DFT results

Cu solute atom at the [0001]-tilt Σ7 (21-30) symmetric GB in hexagonal close-packed Ru, solute on the Ru site 2.7 Å away from the interface plane, boundary area of 0.61 nm² per solute atom
functional: DFT-r2SCAN
remark: this method missed its lab check
solute segregation energy, referenced to a substitutional site in bulk Ru (negative values favour segregation): -0.34 eV